DFT results

With r²SCAN+D4+SOC, we obtain for Ag8Al3Ga3 (Pm) (Pm order with 29% unlike pairs) (remark: doubtful: it includes the strain energy of another functional's geometry) an energy relative to the Pm order with 67% unlike pairs of -2.829 meV/atom.